compound	space group	system	theory	result
Pd2GeSi	Pmn21	(100) surface, 6.9 Å film	GGA-PBEsol	vacuum work function 4.6 eV
IrNiGe2	No. 31	(100) facet, 5.4 Å thick	GGA-PBEsol	⟨dNN⟩ 2.378 angstrom; separation of the film's two opposite outermost atomic planes 3.548 angstrom; minimum nearest-neighbour distance 2.332 angstrom